Calculated properties

SiSSe (space group #156), on the lattice of GeSSe / PET-OMat-S+D3(BJ) (machine-learned potential) / Hill-averaged shear modulus GH 14.21 GPa / Hill-averaged Young's modulus 33.52 GPa / C11 110.2 GPa / C12 28.40 GPa / C13 1.08 GPa / C33 3.31 GPa
Ta2WCN2 (space group Pm) / GGA-PBEsol / calculated band gap 0.0 eV
H4MgZnO4 (space group C2/m) / HSE06@PBE / calculated band gap 5.0 eV
HfTi2Fe (space group #123) / LDA / volume per atom 15 A^3/atom